Simulation summary

[r2SCAN meta-GGA] Ta2WMo2 (010) [Fmm2, orthorhombic], film 4.6 angstroms in thickness: mean nearest-neighbour (NN) spacing = 2.609 angstrom, extent of the slab's atomic coordinates along the surface normal = 2.334 angstrom, minimum nearest-neighbour distance = 2.494 angstrom
[r2SCAN+D4] BaAlBO3F2 [P63/m], neutral F vacancy, 48-atom cell: M_tot per cell = 1 Bohr magnetons, largest local magnetic moment (spin contribution) = 0.038 Bohr magnetons
[vdW-DF3-opt2] NaHgPbSb [F-43m, cubic]: formation energy = -0.19 eV per atom
[LDA (VWN)] InGa2AlO6 [C2/c, monoclinic] (remark: doubtful): orientationally averaged effective hole mass (harmonic average) = 2.134 m0
[HSE06 hybrid DFT] BaRh2SnAs [I4mm], Zn substituting for As, 1 in 5: substitution energy = 1.27 eV
[HSE12s] Sc5S2 (001) [C2/c, monoclinic], film 12.4 angstroms in thickness: work function = 3.38 eV
[HSE06 hybrid DFT] CaY2Pd [P4/mmm], (110) surface, 5.0 Å film (remark: doubtful: it includes the strain energy of another functional's geometry): surface energy σ = 0.75 J/m2
[r2SCAN+rVV10] MnCo5Ga4 (101) [P4/mmm, tetragonal], film 11.1 angstroms in thickness (remark: doubtful): largest local magnetic moment (spin contribution) = 3.756 Bohr magnetons
[DFT (PBEsol)] Hf4C2SbTe [P-6m2, hexagonal], substitutional B on the C site, 1 out of 8: electronic DOS in a window of about ±0.4 eV centered on the Fermi energy = 0.339 states/eV per atom
[DFT (PBEsol)] TbHg [Pm-3m], (110) surface, 5.2 Å film: spin polarization near E_F = -73.13 %, largest local magnetic moment (spin contribution) = 5.708 Bohr magnetons
[HSE06 hybrid DFT] CdSb2 [P-3m1, trigonal]: electronic DOS in a window of about ±0.4 eV centered on the Fermi energy = 0.376 states/eV per atom
[TPSS] HfMoZr4N6 [Pm, monoclinic] (remark: doubtful: the average over energy may be far from the value at the Fermi level itself, and can even change the other way): electronic DOS in a window of about ±0.4 eV centered on the Fermi energy = 0.327 states/eV per atom